First-principles data

reaction Mo(acac)* + H* → Mo* + Hacac* on Mo(110), Hacac: acetylacetone (enol), acac: acetylacetonate by RPBE//rev-vdW-DF2 (remark: this method puts whole depositions too far uphill) => ΔE_rxn (species adsorbed separately) 1.20 eV
reaction HI* + O* → OH* + I* on Si-terminated tetragonal MoSi2(112) by r2SCAN+rVV10//rev-vdW-DF2 (remark: not checked against measurements) => ΔE_rxn (species adsorbed separately) -1.94 eV
the reaction RuCl2(CO)* → RuCl2* + CO* on Ru(0001) by optB88-vdW//rev-vdW-DF2 (remark: this method puts whole depositions too far uphill) => ΔE_rxn (species adsorbed separately) -0.48 eV
amorphous SiO2 with 4.1 F per nm², reaction RuO4 → RuO4 (which only trades O with the surface, and is left with no bond to it), 1.45 nm² cell by rev-vdW-DF2//r2SCAN+rVV10 (remark: not checked against measurements; a product has no bond to the surface, and might desorb; one patch of a glass that a learned potential made; other bonds change too; the slab has a lower form) => final-state energy with products adsorbed, relative to reactants at infinite separation -0.23 eV
the reaction CHC(C)O* → CCO* + CH* on Rh(211) by optB88-vdW//rev-vdW-DF2 (remark: not checked against measurements) => ΔE_rxn (species adsorbed separately) -0.31 eV
bare silicon (001) wafer surface, 2×1 reconstructed, reaction SnCl4(g) → SnCl3* + Cl* (dissociative adsorption; the two halves go to the two atoms of one dimer) at whichever two nearby dimer atoms give the lowest path (bare Si and bare Si), 2.36 nm² supercell by rev-vdW-DF2//r2SCAN+rVV10 (remark: not checked against measurements) => E(product) − E(separated reactants) -3.46 eV
bond scission of adsorbed CH3C(O)CHC(O)CHO that gives CH3C(O)CHC(O)CO* and H* on copper (111) by rev-vdW-DF2 (remark: not checked against measurements) => ΔE_rxn (species adsorbed separately) 0.46 eV
bond scission of adsorbed CH3CH2OH that gives CH2CH2OH* and H* on iridium (111) by optB88-vdW//rev-vdW-DF2 (remark: not checked against measurements) => ΔE_rxn (species adsorbed separately) -0.16 eV
the reaction H2O* + Cl* → HCl* + OH* on W(110) by RPBE//rev-vdW-DF2 (remark: not checked against measurements) => ΔE_rxn (species adsorbed separately) 1.10 eV
reaction MoI* + H* → Mo* + HI* on Mo/N-terminated β-Mo2N(001) by RPBE//rev-vdW-DF2 (remark: this method puts whole depositions too far uphill) => ΔE_rxn (species adsorbed separately) 2.13 eV
cyclo[CH2CH2CH2CH2CH2CH2]* → cyclo[CH2CH2CH2CH2CH2CH]* + H* on CsCl-type RuSi(110) with mixed Ru/Si termination by RPBE//rev-vdW-DF2 (remark: not checked against measurements) => ΔE_rxn (species adsorbed separately) 0.91 eV
clean, unfunctionalized surface of amorphous HfO2, reaction [C2H6N]* + MoO2Cl2 → Cl* + [C2H6N]MoO2Cl at a full inhibitor layer of (dimethylamino)trimethylsilane (bound by SiMe3(NMe2) → SiC3H9* + C2H6N*; 0.8 per nm²), surface cell area 1.19 nm² by rev-vdW-DF2//r2SCAN+rVV10 (remark: not checked against measurements; in the adsorbed product the ligand only bridges to the surface; one patch of a glass that a learned potential made) => final-state energy with products adsorbed, relative to reactants at infinite separation -0.44 eV
surface decomposition of SiHBr* to SiH* + Br* on the Si termination of TiSi2(111) in the C54 phase by optB88-vdW//rev-vdW-DF2 (remark: not checked against measurements) => ΔE_rxn (species adsorbed separately) 0.12 eV
reaction H2* + O* → OH* + H* on Si-terminated tetragonal WSi2(112) by r2SCAN+rVV10//rev-vdW-DF2 (remark: not checked against measurements; the surface itself rearranges) => ΔE_rxn (species adsorbed separately) -1.10 eV